TaMo3B2C2 (#38)
functional: DFT (r2SCAN)
absorption cross section per particle volume (C_abs/V) for a small sphere immersed in water, 400 to 700 nm: 10 μm²/μm³
absorption cross section per particle volume (C_abs/V) for a small sphere immersed in water, 700 to 1350 nm: 4.1 μm²/μm³